Co(CO)3(NO) adsorbed on fluorinated monoclinic HfO2(-111), with 18.3 F per nm², coverage 0.76 per nm², intact by r2SCAN+rVV10 (remark: the surface is metastable, as it has a lower form) → surface deformation energy 0.01 eV, deformation energy of the adsorbate 0.00 eV, interaction term of the adsorption energy, with adsorbate and surface in their deformed geometries -0.60 eV, dispersion component of the adsorption energy from the nonlocal correlation functional -0.38 eV
Hf(OEt)4 adsorbed on amorphous SiO2 with 4.1 OH per nm², not dissociated, surface concentration 0.34E14 cm-2 by r2SCAN+rVV10 (remark: one small patch, and a learned potential made the glass; the surface is metastable, as it has a lower form; at best metastable, as a reacted form is lower in r2SCAN+rVV10) → surface deformation energy 0.41 eV, deformation energy of the adsorbate 0.43 eV, interaction term of the adsorption energy, with adsorbate and surface in their deformed geometries -2.36 eV, dispersion component of the adsorption energy from the nonlocal correlation functional -0.55 eV
NH3 on clean Si(111)-(2×2) with adatoms and rest atoms, not dissociated, surface concentration 0.65E14 cm-2 by r2SCAN+rVV10 → surface deformation energy 0.08 eV, deformation energy of the adsorbate 0.01 eV, interaction term of the adsorption energy, with adsorbate and surface in their deformed geometries -0.97 eV, dispersion component of the adsorption energy from the nonlocal correlation functional -0.09 eV, ZPE change on adsorption 0.11 eV, highest normal-mode wavenumber of the adsorbate in the harmonic approximation 3532 cm^-1
CN adsorbed on hydroxylated α-Al2O3(0001), with 15.3 bridging OH per nm², coverage 0.73 per nm², intact by r2SCAN+rVV10 → surface deformation energy 0.26 eV, deformation energy of the adsorbate 0.01 eV, interaction term of the adsorption energy, with adsorbate and surface in their deformed geometries -1.44 eV, dispersion component of the adsorption energy from the nonlocal correlation functional -0.14 eV, ZPE change on adsorption 0.05 eV, highest normal-mode wavenumber of the adsorbate in the harmonic approximation 2051 cm^-1